- MnAsTe2 in P-3m1, 3 + 3 superlattice: DFT-PBEsol density of states N(E) averaged over approximately EF ± 0.4 eV 0.630 states/eV per atom, spin polarization P close to the Fermi level -20.14 %, maximum local spin moment 3.945 μB